| Formula | Case | Method | Remark | (+4/+1) charge transition level above the VBM of amorphous La2O3 [eV] |
|---|---|---|---|---|
| O vacancy with added N near the amorphous La2O3/amorphous SiO2 interface | 1.8 Å into the amorphous La2O3 from interface 1 | TASK | one site in one model; the passivant doesn't stay bonded at the defect; includes a wider rearrangement of the stack; an unsure charge correction; its depth differs with its charge; the same calculation in HSE06 missed its lab check | 1.53 |